Simulation summary

Within r²SCAN, the (103) facet of GeSiC2 (P-4m2, no. 115) (remark: may be polar) is found to have a surface energy per unit area of 2.94 J/m2.

Within r²SCAN, the (010) facet of SnGeB6 (Imma, no. 74) is found to have a surface energy per unit area of 1.40 J/m2.

Within r²SCAN, the (11-21) facet of OsBe (P-6m2, no. 187) is found to have a surface energy per unit area of 2.36 J/m2.

The (110) facet of Be2Si7S16 (I-42m, no. 121) was studied in r²SCAN, where its surface energy per unit area equals 0.17 J/m2.

Within r²SCAN, the (110) facet of sinoite (Si2ON2) is found to have a surface energy per unit area of 2.03 J/m2.

Within r2SCAN+rVV10, the (0001) surface of Li2CaSi4S4 (P-3m1) is found to have a surface energy per unit area of 0.27 J/m2.

Within r²SCAN, the (101) facet of RhIrTeO6 (P42nm, no. 102) is found to have a surface energy per unit area of 1.20 J/m2.

Within r²SCAN, the (10-14) facet of ThVN3 (R3c, no. 161) is found to have a surface energy per unit area of 1.43 J/m2.